DFT results

| formula | symmetry | theory | result |
|---|---|---|---|
| K3Y2LuTe6 | C2/m | DFT (r2SCAN) | average distance from Lu to its 6 nearest neighbors 3.060 angstrom; average distance from Y to its 6 nearest neighbors 3.105 angstrom |
| Lu2Si2O7 | C2/m | DFT (r2SCAN) | average distance from Lu to its 6 nearest neighbors 2.225 angstrom |